formula, space group, system, method, remark, result
Nb4N3, "I4/mmm, tetragonal", "hydrogen interstitial migration, tunneling neglected, along the fastest diffusion direction, which lies in the (001) plane", r2SCAN + harmonic transition-state theory, not checked against measurements; a lower path may have been missed, "log₁₀[D(100 °C)/(m² s⁻¹)] -51.3; log₁₀[D(400 °C)/(m² s⁻¹)] -30.6; log₁₀[D(800 °C)/(m² s⁻¹)] -21.0; effective activation energy of diffusivity, −k_B d(ln D)/d(1/T), at 400 °C 3.44 eV; log10 D_0 (D_0 in m²/s, T = 400 °C) -4.9"
Ni3Al (trinickel aluminide), "Pm-3m, cubic", helium interstitial migration, r2SCAN+rVV10 + harmonic transition-state theory on rescaled r2SCAN geometries and vibrations, "not checked against measurements; run without spin, though r2SCAN would give the crystal moments; most of the impurity would be trapped at vacancies, so a measured diffusivity would be lower", "log₁₀[D(100 °C)/(m² s⁻¹)] -15.4; log₁₀[D(400 °C)/(m² s⁻¹)] -11.1; log₁₀[D(800 °C)/(m² s⁻¹)] -9.1; effective activation energy of diffusivity, −k_B d(ln D)/d(1/T), at 400 °C 0.71 eV; log10 D_0 (D_0 in m²/s, T = 400 °C) -5.8"
MoN (molybdenum mononitride), "Pnma, orthorhombic", "fluorine interstitial migration, transport along [100], the axis of lowest mobility", r2SCAN+rVV10 + harmonic transition-state theory on rescaled r2SCAN geometries and vibrations, "not checked against measurements; the small cell strains the saddle, raising its energy; most of the impurity would be trapped at vacancies, so a measured diffusivity would be lower", "log₁₀[D(100 °C)/(m² s⁻¹)] -40.3; log₁₀[D(400 °C)/(m² s⁻¹)] -24.9; log₁₀[D(800 °C)/(m² s⁻¹)] -17.7; effective activation energy of diffusivity, −k_B d(ln D)/d(1/T), at 400 °C 2.57 eV; log10 D_0 (D_0 in m²/s, T = 400 °C) -5.7"
Zr (zirconium), "P6_3/mmc, hexagonal", "fluorine interstitial migration, fast-diffusion direction, almost isotropic", RPBE + harmonic transition-state theory on rescaled r2SCAN geometries and vibrations, not checked against measurements, "log₁₀[D(100 °C)/(m² s⁻¹)] -20.7; log₁₀[D(400 °C)/(m² s⁻¹)] -14.3; log₁₀[D(800 °C)/(m² s⁻¹)] -11.3; effective activation energy of diffusivity, −k_B d(ln D)/d(1/T), at 400 °C 1.07 eV; log10 D_0 (D_0 in m²/s, T = 400 °C) -6.3"
TiB2, P6/mmm, "F migration by the interstitial mechanism, in the fastest direction, within the (001) plane", PBEsol + harmonic transition-state theory on rescaled r2SCAN geometries and vibrations, "not checked against measurements; most of the impurity would be trapped at vacancies, so a measured diffusivity would be lower", "log₁₀[D(100 °C)/(m² s⁻¹)] -23.0; log₁₀[D(400 °C)/(m² s⁻¹)] -15.6; log₁₀[D(800 °C)/(m² s⁻¹)] -12.2; effective activation energy of diffusivity, −k_B d(ln D)/d(1/T), at 400 °C 1.24 eV; log10 D_0 (D_0 in m²/s, T = 400 °C) -6.3"
CoTi, "Pm-3m, cubic", carbon interstitial migration, r2SCAN + harmonic transition-state theory, "not checked against measurements; run without spin, though r2SCAN and PBEsol would make the crystal ferromagnetic; the whole cell distorts at a saddle, so it may depend much on the cell's size; reaching this path from the most stable site may cost more", "log₁₀[D(100 °C)/(m² s⁻¹)] -21.6; log₁₀[D(400 °C)/(m² s⁻¹)] -14.4; log₁₀[D(800 °C)/(m² s⁻¹)] -11.0; effective activation energy of diffusivity, −k_B d(ln D)/d(1/T), at 400 °C 1.21 eV; log10 D_0 (D_0 in m²/s, T = 400 °C) -5.3"
RhAl, Pm-3m, P migration by the interstitial mechanism, r2SCAN + harmonic transition-state theory, "not checked against measurements; the small cell strains the interstitial, raising its energy; the small cell strains the saddle, raising its energy; most of the impurity would be trapped at vacancies, so a measured diffusivity would be lower", "log₁₀[D(100 °C)/(m² s⁻¹)] -14.8; log₁₀[D(400 °C)/(m² s⁻¹)] -11.3; log₁₀[D(800 °C)/(m² s⁻¹)] -9.6; effective activation energy of diffusivity, −k_B d(ln D)/d(1/T), at 400 °C 0.59 eV; log10 D_0 (D_0 in m²/s, T = 400 °C) -6.9"
V2AlC (vanadium aluminum carbide), "P6_3/mmc, hexagonal", "nitrogen interstitial migration, along the fastest diffusion direction, in the (001) plane", r2SCAN + harmonic transition-state theory, "not checked against measurements; one saddle of the network is mostly a move of host atoms, with an assumed prefactor; most of the impurity would be trapped at vacancies, so a measured diffusivity would be lower", "log₁₀[D(100 °C)/(m² s⁻¹)] -33.4; log₁₀[D(400 °C)/(m² s⁻¹)] -21.1; log₁₀[D(800 °C)/(m² s⁻¹)] -15.5; effective activation energy of diffusivity, −k_B d(ln D)/d(1/T), at 400 °C 2.04 eV; log10 D_0 (D_0 in m²/s, T = 400 °C) -5.9"
added oxygen atom in amorphous Ti47N33O20, -, "averaged over the simulated samples, no tunneling contribution", PBEsol + harmonic transition-state theory on rescaled r2SCAN geometries and vibrations, "not checked against measurements; the glass itself settled at a site, which makes this unsure; a cell of the glass isn't fully settled; the settled glass's own saddles weren't calculated, which makes the barrier unsure; a most stable site has a host atom moved to another place, and a lower one may have been missed; one hop may have a higher saddle; an unconverged hop may be higher; mostly host atoms move at a saddle, so the prefactor is poor; exchange with the host's own atoms wasn't searched, and may be easier; for H in metallic glasses such barriers are mostly above the measured ones; a learned potential made the glass; may be off by several orders of magnitude", common logarithm of the diffusion coefficient D (m² s⁻¹) at 25 °C -54.1; common logarithm of the diffusion coefficient D (m² s⁻¹) at 100 °C -44.6; common logarithm of the diffusion coefficient D (m² s⁻¹) at 400 °C -27.7
HfN (hafnium nitride), "Fm-3m, cubic", helium interstitial migration, r2SCAN + harmonic transition-state theory, "not checked against measurements; most of the impurity would be trapped at vacancies, so a measured diffusivity would be lower", "log₁₀[D(100 °C)/(m² s⁻¹)] -21.0; log₁₀[D(400 °C)/(m² s⁻¹)] -14.4; log₁₀[D(800 °C)/(m² s⁻¹)] -11.3; effective activation energy of diffusivity, −k_B d(ln D)/d(1/T), at 400 °C 1.10 eV; log10 D_0 (D_0 in m²/s, T = 400 °C) -6.2"
Ni, Fm-3m, "S migration by the interstitial mechanism, ferromagnetic", RPBE + harmonic transition-state theory, "not checked against measurements; most of the impurity would be trapped at vacancies, so a measured diffusivity would be lower", "log₁₀[D(100 °C)/(m² s⁻¹)] -20.1; log₁₀[D(400 °C)/(m² s⁻¹)] -13.5; log₁₀[D(800 °C)/(m² s⁻¹)] -10.4; effective activation energy of diffusivity, −k_B d(ln D)/d(1/T), at 400 °C 1.09 eV; log10 D_0 (D_0 in m²/s, T = 400 °C) -5.3"
ZrSi2 (zirconium disilicide), "Cmcm, orthorhombic", "sulfur interstitial migration, kick-out configuration with S in place of Si at the energy minimum, transport along the fastest axis [100]", r2SCAN+rVV10 + harmonic transition-state theory on rescaled r2SCAN geometries and vibrations, "not checked against measurements; one saddle of the network is mostly a move of host atoms, with an assumed prefactor; most of the impurity would be trapped at vacancies, so a measured diffusivity would be lower", "log₁₀[D(100 °C)/(m² s⁻¹)] -21.8; log₁₀[D(400 °C)/(m² s⁻¹)] -15.2; log₁₀[D(800 °C)/(m² s⁻¹)] -12.2; effective activation energy of diffusivity, −k_B d(ln D)/d(1/T), at 400 °C 1.09 eV; log10 D_0 (D_0 in m²/s, T = 400 °C) -7.0"